Computed values

| compound | space group | system | method | remark | result |
|---|---|---|---|---|---|
| Y2MgCu2 | P4/mbm | (201) surface, ending in Cu over Y | r2SCAN | - | outward displacement of the outermost Cu atoms relative to the slab centre -0.22 angstrom |
| KLi2(OH)3 (1 0 -1) surface | P2_1/m | terminated by H over KH | r2SCAN+rVV10 | - | outward displacement of the outermost H atoms relative to the slab centre 0.18 angstrom |
| In6TeO12 (21-34) surface | R-3 | terminated by O over In6TeO10 | r2SCAN | - | outward displacement of the outermost O atoms relative to the slab centre 0.17 angstrom |
| NaCl-type InSe (1 1 0) surface | - | terminated by a half layer of InSe over InSe | r2SCAN | - | outward displacement of the outermost In atoms relative to the slab centre -0.24 angstrom; outward displacement of the outermost Se atoms relative to the slab centre -0.03 angstrom |
| Sr2RhIrO6 | C2/m | (310) surface, ending in Sr over O | r2SCAN | - | outward displacement of the outermost Sr atoms relative to the slab centre -0.03 angstrom |
| MgIr3Ga2 (1 0 0) surface | P4/mmm | terminated by a half layer of MgGa2 over 3 Ir | r2SCAN | - | outward displacement of the outermost Mg atoms relative to the slab centre -0.11 angstrom; outward displacement of the outermost Ga atoms relative to the slab centre -0.29 angstrom |
| YGa | Cmcm | (110) surface, ending in Y over Ga | r2SCAN | - | outward displacement of the outermost Y atoms relative to the slab centre -0.34 angstrom |
| V8O15 | P-1 | (001) surface, ending in O over V2O, O, O and O | r2SCAN | - | outward displacement of the outermost O atoms relative to the slab centre 0.18 angstrom |
| Ca2PdGe3 (20-21) surface | P6/mmm | terminated by PdGe3 over 4 Ca | r2SCAN | - | outward displacement of the outermost Pd atoms relative to the slab centre -0.36 angstrom |
| Cu2SiSe2S | Cmc21 | (100) surface, ending in Se over Cu | r2SCAN | - | outward displacement of the outermost Se atoms relative to the slab centre 0.07 angstrom |
| CaAl12O19 (10-10) surface | P6_3mc | terminated by Ca (out of CaAl6O2) over O, a half layer of O, Al6O2 (out of CaAl6O2) and 2 O | r2SCAN | - | outward displacement of the outermost Ca atoms relative to the slab centre -0.46 angstrom |
| K2PdP2 (0 1 0) surface | Cmcm | terminated by K over 2 P | r2SCAN+rVV10 | The ionisation energy lies outside the usual range, so it may be wrong | outward displacement of the outermost K atoms relative to the slab centre -0.07 angstrom |